formula	symmetry	system	theory	remark	result	experiment
monoclinic LiBa₃Sn₃	#12	-	r²SCAN+rVV10	-	energy of formation -0.8 eV/atom	-
tetragonal LiMn₂Ni₉	#123	-	r²SCAN	-	shear modulus 85 GPa; Young's modulus 219 GPa	-
triclinic NiAl₂₄B₇N₃₂	#1	-	r²SCAN	-	density 3.28 g/cm³; energy above competing phases 218 meV/atom; cohesive energy 5.80 eV/atom	-
MAX-phase Hf₂SnN	-	-	r²SCANh	-	calculated band gap 0.0 eV	-
beta-silver(I) molybdate	-	-	HSE06	-	energy of formation -1.2 eV/atom	formation enthalpy = -840.6 kJ/mol (298.15 K)
orthorhombic SrMg₂O₃	#71	Zn in an interstitial position (Znᵢ)	the study of a defect (r²SCAN, against HSE06's band edges)	-	defect's formation energy in mid-gap, under the growth that favours it 4.02 eV; interstitial's formation energy in mid-gap, from its element 3.99 eV	-
hexagonal Na₃La₉O₃(BO₃)₈	#189	-	r²SCAN	-	density 5.11 g/cm³; energy above competing phases -8 meV/atom; cohesive energy 6.73 eV/atom	-
monoclinic Zn₁₅TcO₁₆(001) surface	#8	-	r²SCAN	-	surface energy 1.0 J/m2	-
orthorhombic HoCrO₃ (holmium chromite)	#62	-	r²SCAN+U (on a learned potential's structures, which DFT didn't relax again where its forces were small, with any size correction from that potential's own relaxations)	here with no correction for the supercell's size	migration barrier for O by vacancies in all three directions 1.23 eV	-
triclinic Pb₁₅Zr₁₆VO₄₈	#1	-	r²SCAN	-	density 7.69 g/cm³; cohesive energy 6.14 eV/atom	-
cubic ordered Hf₀.₅Zr₀.₅Ru(110) surface	#225	-	r²SCAN	-	work function 4.3 eV	-
pyrochlore bismuth iridate(100) surface	-	-	r²SCAN	-	surface energy 1.3 J/m2	-
hexagonal SmCdGa	#189	-	r²SCAN	-	energy of formation -0.6 eV/atom	-
orthorhombic VRhAs	#62	-	r²SCAN	-	density 8.62 g/cm³; energy above competing phases -49 meV/atom; cohesive energy 4.95 eV/atom	-
cubic Y₈NbPd₇Bi₈(100) surface	#216	-	r²SCAN	-	work function 3.6 eV	-
perovskite GdTiO₃	-	-	r²SCAN+U	-	density 7.09 g/cm³; energy above competing phases -60 meV/atom	-
rhombohedral Ta₄C₂N	#166	-	PBEsol	-	calculated band gap 0.0 eV	-
monoclinic V₁₂O₂₉	#12	-	r²SCAN+U	the magnetic order is undecided	largest atomic moment 0.40 μB; magnetisation 0.05 T; size of the spin polarisation at Fermi level 99 %; lead of parallel spins over the best other order 0.0 meV per magnetic atom	-
tetragonal La₄Ge₂Sb	#122	-	r²SCAN	the magnetic order is undecided	net moment 0.1 μB/atom	-
monoclinic NbV₁₅P₆₄	#5	-	r²SCAN	-	calculated band gap 0.0 eV	-
monoclinic TbInGe₂O₇	#5	-	r²SCAN	4f moments left out	net moment 0.0 μB/atom	-
La3AlC3	Pmma	-	r²SCAN	-	volume 22 Å³/atom	-
GeSiS4	I222	(110) surface, slab: large	the study of adsorption in HSE06+D4 (starting from r²SCAN's structures)	-	adsorption energy of CO by HSE06+D4 -0.10 eV	-
orthorhombic InF (indium monofluoride)	#57	-	r²SCAN+rVV10	-	volume 19 Å³/atom	-
trigonal CaU₂O₆	#164	-	r²SCAN	-	bulk modulus 158 GPa	-
tetragonal Co₅Si₂B	#140	dilute Cr impurity	r²SCAN	-	heat of solution of Cr 0.30 eV; heat of solution of Cr at saturation 0.58 eV; change of volume by one atom of Cr 3.2 Å³	-
delafossite CuCoO2	R-3m	-	r²SCAN	-	energy of formation -1.1 eV/atom	-
monoclinic SrSn₃S₄	#11	non-spin-polarized	HSE06+D3	-	calculated band gap 1.1 eV	-
Rb2HgPdBr6	I4/mmm	-	r²SCAN+rVV10	-	calculated least direct gap 0.92 eV	-
orthorhombic Ba₂CdAs₂	#36	-	an optimally tuned hybrid (PBE-based)	-	tuned share of exact exchange at short range 25.2 %; spread of the Wannier function that it's tuned on 4.13 Å²	-
wolframite-type zinc molybdate	-	-	G0W0@r²SCAN, before the exciton	-	calculated band gap by G0W0, before the exciton 3.88 eV	-
Mn9Ga7	P4mm	-	r²SCAN	-	energy of formation -0.2 eV/atom	-